DFT results

[TM] ordered Sn0.5Ge2Si0.5N4 [No. 82], neutral N vacancy (next to 2 Ge and 1 Si), 28-atom supercell: cell spin magnetic moment = 1 Bohr magnetons, largest on-site spin moment = 0.204 Bohr magnetons
[HSE12s] TaNbCN [No. 156], neutral Ta vacancy (next to 3 C and 3 N), 48-atom supercell: D(E) averaged from about 0.4 eV below to about 0.4 eV above EF = 0.304 states/eV per atom
[DFT-HSE06] CsAlCl4(100) surface [No. 62], 5.8 Å thick: surface energy per unit area = 0.0 J/m^2
[rVV10] VNi14Ge [No. 123]: D(E) averaged from about 0.4 eV below to about 0.4 eV above EF = 1.412 states/eV per atom, spin polarization near EF = -30.54 %, largest on-site spin moment = 0.558 Bohr magnetons
[DFT-HSE06] Sr5PbTe6 [No. 162]: mixing energy relative to SrTe and PbTe in the P63/mmc structure = 4.796 meV atom⁻¹
[DFT-r2SCAN] HgPb2Br4 [C2/m], (110) surface, 12.7 Å film: conduction band minimum below the vacuum level = 3.8 eV
[DFT-HSE06] Mg2CuAl(110) surface [No. 99], 4.2 Å thick (remark: doubtful): work function = 3.8 eV
[DFT-r2SCAN] Ti2WAl(110) surface [No. 123], 9.1 Å thick: surface energy per unit area = 2.4 J/m^2
[MACE-MPA-0 (machine-learned potential)] Zr8Sn [No. 139]: bulk modulus B0 = 94 GPa
[SevenNet-0 (machine-learned potential)] CsRhSe2 [P-3m1], (11-20) surface, 11.6 Å film: surface energy per unit area = 0.1 J/m^2
[DFT-PBEsol] TiNb2Ru6Al3 [No. 139]: D(E) averaged from about 0.4 eV below to about 0.4 eV above EF = 0.491 states/eV per atom
[DFT-r2SCAN] Rh4Ni5 [No. 139]: a-axis lattice constant = 7.792 Å, lattice constant c = 3.623 Å, ρ_calc = 10.64 g cm⁻³, average nearest-neighbor distance = 2.552 Å, shortest interatomic contact = 2.522 Å
[DFT (LDA)] LiScI4 [No. 12] (remark: doubtful): direction-averaged hole mass mh (harmonic mean) = 0.903 mₑ
[DFT-r2SCAN] ordered LaP0.2Sb0.8(100) surface [No. 139], 9.0 Å thick: conduction band minimum below the vacuum level = 3.4 eV
[DFT-HSE06] La5YIn6 [No. 12], neutral In vacancy (next to 6 In, 7 La and 1 Y), 24-atom supercell: D(E) averaged from about 0.4 eV below to about 0.4 eV above EF = 0.563 states/eV per atom
[LAK] B2CSe [No. 122]: median optical transition energy = 7.265 eV